First-principles data

We ran transition-state theory on optB88-vdW//r²SCAN+rVV10 on dicarbonyl(methylcyclopentadienyl)(nitrosyl)molybdenum adsorbed on a full inhibitor layer of bis(dimethylamino)dimethylsilane (bound by SiMe2(NMe2)2 → SiC4H12N* + C2H6N*; 1.1 per nm²) on bare TiN(100) (1.78 nm² cell, gas at 10 Pa) (remark: not checked against measurements; it binds more strongly between the inhibitors; with estimated vibrations) and found that its log10 of the equilibrium fractional coverage by the intact molecule at 250 °C, ignoring reactions is -3.2.

When the asymmetric 48.2° grain boundary (5 -7 1)/(-1 -1 1) (Σ15) in fluorite NiSi2 is calculated with r2SCAN (remark: not checked against measurements), the GB energy is 0.95 J m-2.

When PdSc in Pm-3m is calculated with PBEsol, the lattice parameter along the a axis is 3.2666 Å. Experiment gives it a = 3.282 Å (CsCl type).

When P_Si in β-Si3N4 (most favourable atomic arrangement for each defect charge) is calculated with DD-r²SCAN (remark: not checked against measurements), the minimum principal component of the elastic dipole tensor, charge state -1, Fermi level at the valence band maximum (positive for expansion) is -5.6 eV, the elastic dipole tensor, middle principal component, q = -1, EF at VBM, positive if the defect expands the lattice is 3.6 eV and the largest elastic dipole eigenvalue at charge -1, Fermi energy at the valence-band maximum (positive if the lattice expands) is 10.9 eV.